| compound | space group | theory | RPA formation energy minus that of the density functional [eV atom⁻¹] |
|---|---|---|---|
| HfP$_2$S$_6$ | Fdd2, no. 43 | derived from our DFT code (r²SCAN) and from the RPA on formation and cohesion (on r²SCAN's orbitals) | 0.061 |
| Ag$_2$HgSiTe$_4$ | I-4, no. 82 | derived from our DFT code (r²SCAN) and from the RPA on formation and cohesion (on r²SCAN's orbitals) | 0.021 |
| InN$_3$Ti$_4$ | P6$_3$/mmc, no. 194 | derived from VASP (r²SCAN) and from the RPA on formation and cohesion (on r²SCAN's orbitals) | 0.148 |
| orthorhombic NiGe | Pnma | derived from our DFT code (r²SCAN) and from the RPA on formation and cohesion (on r²SCAN's orbitals) | 0.023 |
| chalcopyrite CuGaTe$_2$ | - | derived from VASP (r²SCAN) and from the RPA on formation and cohesion (on r²SCAN's orbitals) | -0.043 |
| CuGaO$_3$SSr$_2$ | P4/nmm, no. 129 | derived from our DFT code (r²SCAN) and from the RPA on formation and cohesion (on r²SCAN's orbitals) | -0.049 |
| BaPd2Sn | Pmmn | derived from VASP (r²SCAN) and from the RPA on formation and cohesion (on r²SCAN's orbitals) | -0.025 |
| Ag$_2$CdGeO$_4$ | I-4, no. 82 | derived from our DFT code (r²SCAN) and from the RPA on formation and cohesion (on r²SCAN's orbitals) | -0.013 |
| Cu$_3$Ga$_2$Sr | Cmmm, no. 65 | derived from our DFT code (r²SCAN) and from the RPA on formation and cohesion (on r²SCAN's orbitals) | -0.003 |
| RuTa$_2$V | Fm-3m, no. 225 | derived from VASP (r²SCAN) and from the RPA on formation and cohesion (on r²SCAN's orbitals) | 0.07 |
| mullite-type Bi$_2$Ga$_4$O$_9$ | - | derived from our DFT code (r²SCAN) and from the RPA on formation and cohesion (on r²SCAN's orbitals) | -0.039 |
| CaGe$_3$LiSr | Fmmm, no. 69 | derived from our DFT code (r²SCAN) and from the RPA on formation and cohesion (on r²SCAN's orbitals) | 0.061 |